Computed values

| crystal | theory | work of separation (WoS) [J/m²] | minimum interfacial distance [angstrom] | interface dipole Δ [eV] |
|---|---|---|---|---|
| tetragonal Cs2HgO2 (110)/cubic ZnSe (110) stack | r2SCAN+rVV10 | 0.48 | 1.96 | -2.47 |
| cubic ScNiBi (110)/cubic AlP (110) stack | r2SCAN+rVV10 | 1.42 | 2.28 | -0.76 |